formula	case	method	remark	result
SiOCH model surface of methylated a-SiO2 (2.8 Si-CH3/nm², 1.4 OH/nm²)	reaction C2H3O2* + NH3 → AcOH + NH2* at a full inhibitor layer of acetic acid (bound by AcOH + OH* → C2H3O2* + H2O; 0.7 per nm²), cell footprint 1.45 nm²	r2SCAN+rVV10	this method missed its lab check on layers' densities and losses; one patch of a glass that a learned potential made; the slab may have a lower form	activation barrier (from the adsorbed state) 0.66 eV; transition-state energy (relative to the separated reactants) 0.29 eV; reaction energy (from the separated reactants to the adsorbed products) -0.12 eV; reaction energy (from the separated reactants to the separated products) 0.44 eV; desorption energy of the gaseous product 0.57 eV
F-Si(100) surface (2×1, 1 F on each dimer atom)	etch step (*Si)SiF3 + HCl(g) → *SiH + SiClF3(g) (HCl breaking the last Si-Si back bond; once the site has reacted with 2 F2), computational cell spanning 1.18 nm² in the surface plane	rev-vdW-DF2//r2SCAN+rVV10	r2SCAN+rVV10 missed its lab check on barriers	activation barrier (from the adsorbed state) 1.57 eV; transition-state energy (relative to the separated reactants) 1.43 eV; overall barrier (largest rise from any state to a later one, desorption included) 1.57 eV